Within PBEsol, W3Sn (space group Pm-3n) is found to have a density of states within about 0.4 eV of the Fermi level of 0.509 states/eV per atom. V2Pd (space group P4/nmm) was studied in PBEsol, where its density of states within about 0.4 eV of the Fermi level equals 0.937 states/eV per atom. MgZr2 (space group R-3m) was studied in PBEsol, where its density of states within about 0.4 eV of the Fermi level equals 0.914 states/eV per atom. SmOBr (space group P4/nmm) was studied in LDA (VWN) (remark: doubtful: the average over energy may be far from the value at the Fermi level itself, and can even change the other way), where its density of states within about 0.4 eV of the Fermi level equals 2.594 states/eV per atom. HfZr3Ti3In (space group P-6m2) (superlattice with a 1 + 1 repeat) was studied in SCAN, where its density of states within about 0.4 eV of the Fermi level equals 1.083 states/eV per atom. Ag2AsPSe2 (space group Pmn21) (superlattice with a 2 + 2 repeat) was studied in PBEsol (remark: doubtful: the average over energy may be far from the value at the Fermi level itself, and can even change the other way), where its density of states within about 0.4 eV of the Fermi level equals 0.158 states/eV per atom. Within HISS, CdY3Al2 (space group P4/mmm) is found to have a density of states within about 0.4 eV of the Fermi level of 0.369 states/eV per atom. VCo2Si3 (space group R3m) was studied in mBEEF, where its density of states within about 0.4 eV of the Fermi level equals 0.473 states/eV per atom. LaPdGe2 (space group Cmcm) was studied in AM05, where its density of states within about 0.4 eV of the Fermi level equals 0.423 states/eV per atom. Mn3Co (space group Pmmn) was studied in LDA, where its density of states within about 0.4 eV of the Fermi level equals 1.164 states/eV per atom. Within rSCAN, Ti3Ge (space group Pm-3n) is found to have a density of states within about 0.4 eV of the Fermi level of 1.349 states/eV per atom. Within r2SCAN+D3(BJ), TaSeS (space group R3m) (superlattice with a 1 + 1 repeat) is found to have a density of states within about 0.4 eV of the Fermi level of 0.622 states/eV per atom. CoCuPtAl2 (space group Pmm2) (superlattice with a 1 + 1 repeat) was studied in TPSS, where its density of states within about 0.4 eV of the Fermi level equals 0.533 states/eV per atom. CaNiPdGeSi (space group P4/nmm) (superlattice with a 1 + 1 repeat) was studied in HSE06, where its density of states within about 0.4 eV of the Fermi level equals 0.396 states/eV per atom. Within r2SCAN+D3(BJ), ZrSeTe (space group P-3m1) is found to have a density of states within about 0.4 eV of the Fermi level of 0.190 states/eV per atom. Mg2Cd2CoCu3 (space group P4mm) (1 + 1 superlattice) was studied in LDA, where its density of states within about 0.4 eV of the Fermi level equals 0.501 states/eV per atom, its spin polarisation near the Fermi level equals -20.38 %, its shear modulus (Hill average) equals 36.27 GPa, its Young's modulus (Hill average) equals 97.94 GPa, its highest zone-centre vibration of the computed cell equals 310.0 cm⁻¹ and its largest spin moment on one atom equals 0.635 μB. Al2B2N3Sb (space group R3m) was studied in r2SCAN+rVV10, where its density of states within about 0.4 eV of the Fermi level equals 0.093 states/eV per atom. Within TPSS, CaFe2Ni3 (space group P6/mmm) is found to have a density of states within about 0.4 eV of the Fermi level of 0.717 states/eV per atom, a spin polarisation near the Fermi level of -59.21 % and a largest spin moment on one atom of 2.771 μB. Within PBEsol, ordered HfNbCSe0.5S0.5 (space group P-6m2) (superlattice with a 1 + 1 repeat) is found to have a density of states within about 0.4 eV of the Fermi level of 0.375 states/eV per atom. Within OFR2, Sc4FeCo (space group I422) is found to have a density of states within about 0.4 eV of the Fermi level of 1.125 states/eV per atom. AgAuC2O6 (space group R-3) (superlattice with a 1 + 1 repeat) was studied in MS-B86bl (remark: doubtful: the average over energy may be far from the value at the Fermi level itself, and can even change the other way), where its density of states within about 0.4 eV of the Fermi level equals 0.491 states/eV per atom. CaCo2SiGe (space group I4mm) was studied in HSE06, where its density of states within about 0.4 eV of the Fermi level equals 0.234 states/eV per atom. D03 Fe3Ga (space group Fm-3m) was studied in r2SCAN, where its density of states within about 0.4 eV of the Fermi level equals 0.747 states/eV per atom, its spin polarisation near the Fermi level equals -53.37 % and its largest spin moment on one atom equals 2.513 μB. Experiment gives it an ordered moment of 1.5 μB (for Fe, 298 K, site A). Within WC, Y2CrFeIn (space group Pmmm) (1 + 1 superlattice) is found to have a density of states within about 0.4 eV of the Fermi level of 0.975 states/eV per atom.